r²SCAN run on BeSnAsP (110) surface (Cc) (remark: may be polar) finished: surface energy per unit area = 0.98 J/m2